First-principles data

bare Cu(111), reaction [C4H9S]* + SiH2I2 → I* + [C4H9S]SiH2I* at a full inhibitor layer of butanethiol (bound by BuSH → C4H9S* + ½ H2; 6.1 per nm²), 1.48 nm² cell; r2SCAN+rVV10 (remark: not checked against measurements; a higher saddle may lie on the way; an inhibitor lifts off the surface, over an unknown barrier; includes a rearrangement of the surface; the top may be a constrained point on the way into the layer); TS energy relative to separated reactants 2.44 eV
amorphous Ga-Zn-O with Ga:Zn = 1:5, Ga atom (bonded to 4 O; 3.99 Å from the defect) at an O vacancy holding one H (charge -1; as H on metal; the missing O was bonded to 1 Ga and 3 Zn; nearest metals Zn at 1.4 Å, Zn at 1.9 Å, Zn at 2.0 Å, Ga at 2.3 Å and Zn at 3.3 Å); DFT (r2SCAN) (remark: such values missed their lab check; a learned potential made the glass; it may ionize in a larger cell; metals trap two of the electrons, and in HSE06 such forms are almost never as stable as charge +1); ⁷¹Ga NMR quadrupolar coupling parameter C_Q 29.2 MHz; asymmetry parameter η of the electric field gradient tensor 0.46
Si, substitutional iron, total magnetic moment 4 μB for q = 0 and 5 μB for q = -1; HISS + one-dimensional multiphonon theory with HSE06 coupling (remark: the spin is unsure; from an extrapolated curve; other routes probably dominate; such values missed their lab check badly, and real capture can be far faster); direct multiphonon-emission cross section for valence-band hole capture at 300 K, q = -1 1.9e-18 cm²
ScF3(100) at its fivefold site, reaction Sc(acac)* + F* + Sn(acac)2(g) → Sc(acac)2* + SnF(acac)(g) at a top Sc atom (originally bonded to 5 F), 1.62 nm² cell; HSE06-D3(BJ)//r2SCAN+rVV10 (remark: not checked against measurements; a state may be metastable; crowded by its periodic images); ΔE$_{rxn}$ for the ligand-uptake step 0.31 eV
gas-phase ion-pair formation e⁻ + GaCl2(OMe) → GaCl(OMe)⁺ + Cl⁻ + e⁻; PBE0-D3(BJ)//ωB97X-D3(BJ) (remark: not checked against measurements); thermochemical threshold E$_{th}$(0 K) 8.43 eV
non-crystalline Al$_2$O$_3$ with 7.2 surface OH groups per square nanometer, reaction OctSH → C8H17S* + H* (by S-H scission; OctSH = 1-octanethiol), surface cell area 2.22 nm², p = 10 Pa; transition-state theory on HSE06-D3(BJ)//r2SCAN+rVV10 (remark: r2SCAN+rVV10 missed its lab check on sticking probabilities; one patch of a glass that a learned potential made; the product can fall back, so it assumes a further step that takes 1 s; the slab has a lower form; with estimated vibrations); log10 of the net rate per site in s⁻¹ at 150 °C, ignoring competing reactions -6.8; log10 of the net rate per site in s⁻¹ at 250 °C, ignoring competing reactions -8.3; log10 of the net rate per site in s⁻¹ at 350 °C, ignoring competing reactions -9.6; log10 of the net rate per site in s⁻¹ at 450 °C, ignoring competing reactions -10.5
amorphous In-Zn oxide (In:Zn = 1:1), In atom (with a share of the trapped electrons; neighbours O at 2.09, 2.13, 2.22 and 2.39 Å; nearest metal Zn at 2.88 Å; 4.98 Å from the defect) at interstitial H (charge -1; as a hydroxyl; nearest metals Zn at 2.2 Å, Zn at 2.4 Å, In at 2.6 Å, In at 2.6 Å and In at 2.7 Å); HSE06 on r2SCAN geometries (remark: such values missed their lab check, which had only other elements; a learned potential made the glass; metals trap two of the electrons, and in HSE06 such forms are almost never as stable as charge +1; includes a lasting rearrangement of the glass); ¹¹⁵In quadrupole coupling C_Q (eQV_zz/h) -270 MHz; asymmetry parameter η of the electric field gradient tensor 0.19
Pt(CH$_3$)$_2$(ads) on Pt(111); r2SCAN+rVV10//rev-vdW-DF2 (remark: the same calculation in rev-vdW-DF2 missed its lab check); formation energy, ΔE$_{form}$, using solid Pt, CH$_4$ gas and H$_2$ gas as references 1.28 eV
Si3N4, recoiling N atom, β-Si3N4 structure, on a threefold axis, bonded to 3 Si, 182-atom cell at 0 K, kicked about 3° off the line of one of its bonds, away from that neighbour, 58° from pointing at a bonded neighbour, 92° from the c axis, on a line that passes 1.2 Å from the N atom 2.5 Å ahead, one trajectory after a recoil of 17.2 eV; r2SCAN molecular dynamics; ΔE$_{pot}$ at 2.98 fs (relative to the pristine crystal) 2.62 eV; ΔE$_{pot}$ at 3.78 fs (relative to the pristine crystal) 3.67 eV; ΔE$_{pot}$ at 5.46 fs (relative to the pristine crystal) 5.66 eV; ΔE$_{pot}$ at 8.29 fs (relative to the pristine crystal) 7.74 eV; ΔE$_{pot}$ at 11.5 fs (relative to the pristine crystal) 9.06 eV; ΔE$_{pot}$ at 17.7 fs (relative to the pristine crystal) 10.66 eV
Si2ON2 [Cmc21], Ba on Si's site; r2SCAN with HSE06 band edges; zero-phonon line (ZPL) for electron capture at q = -1 3.58 eV; d$_{FC}$ (electron capture, initial charge state -1) 1.15 eV; ⟨ħω⟩ (e⁻ capture, initial q = -1) 87 meV; classical barrier height E$_b$ for radiationless electron capture at defect charge -1 1.27 eV; luminescence band width at 300 K for capture of an electron by the defect with charge -1 0.77 eV
α-cristobalite SiO$_2$(101) with a surface Si–CH$_3$ density of 4.9 nm⁻², F atom (in F5W; bonded to W; one of 5 alike) of reacted WF6 (split into CH3F5W (with CH3 from the slab, with no bond to the surface) and F (on Si)), coverage = 0.61/nm2; PBEsol ΔSCF on r2SCAN+rVV10 geometries (remark: not checked against measurements; other products may be lower); F 1s core-level shift (CLS) from the line of F bound to W in gas-phase WF$_6$ -2.08 eV
Cu atom inserted into amorphous GeO$_2$, net charge 0, mean of per-cell minimum-energy sites; DFT (r2SCAN) (remark: this method missed its lab check; a learned potential made the glass); shortest interatomic distance from Cu 1.83 Å